DFT results

At the GGA-PBEsol level, CdZn3Se4 [I-42m, tetragonal] shows a K_0 of 62 GPa. According to SevenNet-0 (machine-learned potential), AuSnP [C2, monoclinic] (remark: doubtful: it relaxed to a cell whose proportions differ from the given one's by over 8%) has a K_0 of 46 GPa. According to PET-MAD-S 1.6 (machine-learned potential), ZrIrSi [Pnma, orthorhombic] (in the NbIrSi lattice) has a K_0 of 248 GPa. According to GGA-PBEsol, AgHg2GaS4 [I-42m, tetragonal] has a K_0 of 66 GPa. At the PET-OMat-S (machine-learned potential) level, FeZnGe2O6 [R3, rhombohedral] shows a K_0 of 156 GPa. According to GFN1-xTB (tight binding), Ag7Cu [I4/mmm] has a K_0 of 110 GPa. According to r²SCAN, TaMo2 [Fd-3m, cubic] (in the TaV2 lattice) has a K_0 of 396 GPa. According to SevenNet-0 (machine-learned potential), BaRhCoSnSi [Imm2, orthorhombic] has a K_0 of 58 GPa. According to r²SCAN, Au6NiBi [P4/mmm, tetragonal] (in the Pd6NiBi lattice) has a K_0 of 276 GPa. At the HSE level, TaCuSi [P63/mmc] shows a K_0 of 201 GPa. According to PET-OMat-S (machine-learned potential), Co4Pd3Pt2 [C2/m] has a K_0 of 153 GPa. According to HSE, Sc4NO3 [Pm-3m, cubic] has a K_0 of 203 GPa.